First-principles data

r2SCAN+rVV10 predicts that melt-quenched amorphous In28.57Zn14.29O57.14 (remark: a learned potential made the glass) has an average Born dynamical charge of indium of 3.19 e, an average Born dynamical charge of oxygen of -2.13 e and an average Born dynamical charge of zinc of 2.15 e.